Computed values

Y4Te3SeS3 (#5) was studied in DFT-LDA (remark: doubtful: it includes the strain energy of another functional's geometry), where its mixing enthalpy with respect to C2/m Y4Te3S4 and C2/m Y4Te3Se4 equals 3.501 meV/atom.